First-principles data

[rMS-RPBEl] Mg4SnSiO8 [P3m1]: enthalpy of formation = -2.3 eV atom⁻¹